DFT results

| Compound | Symmetry | Case | Theory | 900 K Seebeck coefficient when doped to 1e+18 carriers per cubic centimeter [μV/K] | 900 K Seebeck coefficient when doped to 1e+19 carriers per cubic centimeter [μV/K] | 900 K Seebeck coefficient when doped to 1e+20 carriers per cubic centimeter [μV/K] | 900 K Seebeck coefficient when doped to 1e+21 carriers per cubic centimeter [μV/K] |
|---|---|---|---|---|---|---|---|
| Bi2MgSnO6 | R3 | electrons | r2SCAN + spin-orbit coupling | -719 | -521 | -324 | -139 |